First-principles data

Calculations on Y₆Sn₂AsTe₃ in C2/m with r²SCAN+rVV10 yield an average atomic basin volume of yttrium from Bader analysis of 17.0 Å³, an average atomic basin volume of tin from Bader analysis of 41.4 Å³, an average atomic basin volume of arsenic from Bader analysis of 35.8 Å³ and an average atomic basin volume of tellurium from Bader analysis of 41.6 Å³.
With r²SCAN+U, we obtain for Li₅Cr₃(PO₄)₄ in P1 an average atomic basin volume of lithium from Bader analysis of 3.2 Å³, an average atomic basin volume of chromium from Bader analysis of 10.6 Å³, an average atomic basin volume of phosphorus from Bader analysis of 2.8 Å³ and an average atomic basin volume of oxygen from Bader analysis of 14.9 Å³.
With r2SCAN, we obtain for MgHfZr in P4/nmm an average atomic basin volume of magnesium from Bader analysis of 15.7 Å³, an average atomic basin volume of hafnium from Bader analysis of 22.3 Å³ and an average atomic basin volume of zirconium from Bader analysis of 29.7 Å³.
With r2SCAN, we obtain for CaNi₅Al₇ in Imm2 an average atomic basin volume of calcium from Bader analysis of 12.2 Å³, an average atomic basin volume of nickel from Bader analysis of 19.3 Å³ and an average atomic basin volume of aluminum from Bader analysis of 10.2 Å³.
With r2SCAN, we obtain for Mo₂CoRh₅ in Amm2 an average atomic basin volume of molybdenum from Bader analysis of 12.7 Å³, an average atomic basin volume of cobalt from Bader analysis of 10.9 Å³ and an average atomic basin volume of rhodium from Bader analysis of 14.7 Å³.
Calculations on C₁₂H₁₂N₂O₄ in P1̄ with r²SCAN+rVV10 yield an average atomic basin volume of carbon from Bader analysis of 9.3 Å³, an average atomic basin volume of hydrogen from Bader analysis of 4.8 Å³, an average atomic basin volume of oxygen from Bader analysis of 17.1 Å³ and an average atomic basin volume of nitrogen from Bader analysis of 13.9 Å³.
With r2SCAN, we obtain for CrRhAl₂ in Fm3̄m an average atomic basin volume of chromium from Bader analysis of 13.6 Å³, an average atomic basin volume of rhodium from Bader analysis of 27.0 Å³ and an average atomic basin volume of aluminum from Bader analysis of 7.1 Å³.
Calculations on Mg₅Au₄Al₄ in I4/m with r2SCAN yield an average atomic basin volume of magnesium from Bader analysis of 6.9 Å³, an average atomic basin volume of gold from Bader analysis of 39.7 Å³ and an average atomic basin volume of aluminum from Bader analysis of 11.3 Å³.
Calculations on La₃YO₆ in R3̄ with r2SCAN yield an average atomic basin volume of lanthanum from Bader analysis of 20.0 Å³, an average atomic basin volume of yttrium from Bader analysis of 12.7 Å³ and an average atomic basin volume of oxygen from Bader analysis of 17.1 Å³.
Calculations on KLiReF₆ in P3̄1c with r2SCAN yield an average atomic basin volume of potassium from Bader analysis of 20.2 Å³, an average atomic basin volume of lithium from Bader analysis of 3.0 Å³, an average atomic basin volume of rhenium from Bader analysis of 11.7 Å³ and an average atomic basin volume of fluorine from Bader analysis of 15.9 Å³.
Calculations on La₈Bi₄AsTe₃ in R3̄m with r²SCAN+rVV10 yield an average atomic basin volume of lanthanum from Bader analysis of 24.8 Å³, an average atomic basin volume of bismuth from Bader analysis of 46.0 Å³, an average atomic basin volume of arsenic from Bader analysis of 39.1 Å³ and an average atomic basin volume of tellurium from Bader analysis of 43.4 Å³.
Calculations on YSc3Zn2 in Pmc21 with r2SCAN yield an average atomic basin volume of yttrium from Bader analysis of 18.6 Å³, an average atomic basin volume of scandium from Bader analysis of 14.6 Å³ and an average atomic basin volume of zinc from Bader analysis of 34.6 Å³.
Calculations on La₄Ce₃AcN₈ in R3̄m with r2SCAN yield an average atomic basin volume of lanthanum from Bader analysis of 20.2 Å³, an average atomic basin volume of cerium from Bader analysis of 18.5 Å³, an average atomic basin volume of actinium from Bader analysis of 21.8 Å³ and an average atomic basin volume of nitrogen from Bader analysis of 16.3 Å³.
Calculations on La3YNi4 in Pmm2 with r2SCAN yield an average atomic basin volume of lanthanum from Bader analysis of 24.0 Å³, an average atomic basin volume of yttrium from Bader analysis of 17.2 Å³ and an average atomic basin volume of nickel from Bader analysis of 21.7 Å³.
Calculations on Li₂BaNb₂O₇ in C2/m with r2SCAN yield an average atomic basin volume of lithium from Bader analysis of 3.1 Å³, an average atomic basin volume of barium from Bader analysis of 20.5 Å³, an average atomic basin volume of niobium from Bader analysis of 9.0 Å³ and an average atomic basin volume of oxygen from Bader analysis of 14.2 Å³.
Calculations on La₅Sn₃ in I4/mcm with r2SCAN yield an average atomic basin volume of lanthanum from Bader analysis of 28.2 Å³ and an average atomic basin volume of tin from Bader analysis of 42.1 Å³.
Calculations on LaOsRhB2 in F222 with r2SCAN yield an average atomic basin volume of lanthanum from Bader analysis of 20.4 Å³, an average atomic basin volume of osmium from Bader analysis of 19.2 Å³, an average atomic basin volume of rhodium from Bader analysis of 17.8 Å³ and an average atomic basin volume of boron from Bader analysis of 9.5 Å³.
Calculations on Li₂ScHfPd₂In₂ in P4̄m2 with r2SCAN yield an average atomic basin volume of lithium from Bader analysis of 3.4 Å³, an average atomic basin volume of scandium from Bader analysis of 12.3 Å³, an average atomic basin volume of hafnium from Bader analysis of 16.6 Å³, an average atomic basin volume of palladium from Bader analysis of 26.1 Å³ and an average atomic basin volume of indium from Bader analysis of 24.8 Å³.
Calculations on Li2AuSn2 in I41/amd with r2SCAN yield an average atomic basin volume of lithium from Bader analysis of 3.9 Å³, an average atomic basin volume of gold from Bader analysis of 32.1 Å³ and an average atomic basin volume of tin from Bader analysis of 31.9 Å³.
Calculations on CuMn₂O₆ in P3̄1m with r²SCAN+U yield an average atomic basin volume of copper from Bader analysis of 8.2 Å³, an average atomic basin volume of manganese from Bader analysis of 6.4 Å³ and an average atomic basin volume of oxygen from Bader analysis of 10.6 Å³.
Calculations on Cs₃SrPu₂Cl₉ in P3̄m1 with r²SCAN+U yield an average atomic basin volume of cesium from Bader analysis of 43.9 Å³, an average atomic basin volume of strontium from Bader analysis of 18.1 Å³, an average atomic basin volume of plutonium from Bader analysis of 23.5 Å³ and an average atomic basin volume of chlorine from Bader analysis of 37.7 Å³.
Calculations on LaYNi₄ in F4̄3m with r2SCAN yield an average atomic basin volume of lanthanum from Bader analysis of 19.6 Å³, an average atomic basin volume of yttrium from Bader analysis of 14.5 Å³ and an average atomic basin volume of nickel from Bader analysis of 15.0 Å³.
With r²SCAN+U, we obtain for Cs₂PuCl₄F₂ in C2/m an average atomic basin volume of cesium from Bader analysis of 38.3 Å³, an average atomic basin volume of plutonium from Bader analysis of 17.5 Å³, an average atomic basin volume of chlorine from Bader analysis of 34.3 Å³ and an average atomic basin volume of fluorine from Bader analysis of 19.2 Å³.
Calculations on YRu₄As₁₂ in Im3̄ with r2SCAN yield an average atomic basin volume of yttrium from Bader analysis of 16.3 Å³, an average atomic basin volume of ruthenium from Bader analysis of 16.5 Å³ and an average atomic basin volume of arsenic from Bader analysis of 18.9 Å³.
With r2SCAN, we obtain for LiSrB3S6 in Cc an average atomic basin volume of lithium from Bader analysis of 4.0 Å³, an average atomic basin volume of strontium from Bader analysis of 19.5 Å³, an average atomic basin volume of boron from Bader analysis of 4.3 Å³ and an average atomic basin volume of sulfur from Bader analysis of 32.6 Å³.
With r2SCAN, we obtain for Y4RhZn2Al in R-3m an average atomic basin volume of yttrium from Bader analysis of 16.7 Å³, an average atomic basin volume of rhodium from Bader analysis of 31.3 Å³, an average atomic basin volume of zinc from Bader analysis of 24.8 Å³ and an average atomic basin volume of aluminum from Bader analysis of 28.8 Å³.
Calculations on Rb₂AsP₂ in Fmmm with r²SCAN+rVV10 yield an average atomic basin volume of rubidium from Bader analysis of 29.7 Å³, an average atomic basin volume of arsenic from Bader analysis of 36.2 Å³ and an average atomic basin volume of phosphorus from Bader analysis of 32.5 Å³.
With r2SCAN, we obtain for LaYIn₂ in Fm3̄m an average atomic basin volume of lanthanum from Bader analysis of 25.4 Å³, an average atomic basin volume of yttrium from Bader analysis of 19.4 Å³ and an average atomic basin volume of indium from Bader analysis of 35.0 Å³.
With r²SCAN+rVV10, we obtain for Bi2TeS5 in Cmcm an average atomic basin volume of bismuth from Bader analysis of 23.7 Å³, an average atomic basin volume of tellurium from Bader analysis of 22.5 Å³ and an average atomic basin volume of sulfur from Bader analysis of 31.3 Å³.
Calculations on KBe₂CrF₈ in R3̄ with r²SCAN+U yield an average atomic basin volume of potassium from Bader analysis of 20.9 Å³, an average atomic basin volume of beryllium from Bader analysis of 1.3 Å³, an average atomic basin volume of chromium from Bader analysis of 7.4 Å³ and an average atomic basin volume of fluorine from Bader analysis of 14.9 Å³.
With r2SCAN, we obtain for MgTiIrPt in I4̄m2 an average atomic basin volume of magnesium from Bader analysis of 4.8 Å³, an average atomic basin volume of titanium from Bader analysis of 9.2 Å³, an average atomic basin volume of iridium from Bader analysis of 23.2 Å³ and an average atomic basin volume of platinum from Bader analysis of 22.8 Å³.
With r2SCAN, we obtain for Co₂Ni₃Rh in C2/m an average atomic basin volume of cobalt from Bader analysis of 10.4 Å³, an average atomic basin volume of nickel from Bader analysis of 10.8 Å³ and an average atomic basin volume of rhodium from Bader analysis of 14.3 Å³.